First-principles data

crystal & symmetry & functional & alloy formation enthalpy from the C2/m parent compounds Sc₂InN₃ and Sc₂AlN₃ [meV per atom] \\
\hline
Sc4AlInN6 & Cm & LDA & 0.645 \\